DFT results

When MgIn2O4 (space group Fd-3m) (temperature: 300, grain: 50) is calculated with Boltzmann equation in PET-MAD, on a structure that the potential relaxed and DFT didn't, the mean lattice thermal conductivity in grains of 50 nm at 300 K by the Boltzmann equation in a learned potential is 6.88 W/(m K).
We ran Boltzmann equation in PET-MAD, on a structure that the potential relaxed and DFT didn't on ZnO (space group P6_3mc) (temperature: 300, grain: 50) and found that its mean lattice thermal conductivity in grains of 50 nm at 300 K by the Boltzmann equation in a learned potential is 18.05 W/(m K).